Calculated properties

GGA-PBEsol gives a (10-10)-oriented Cd3S2Te surface [P63mc, No. 186] (3.7 Å thick) an ionization potential of 5.14 eV.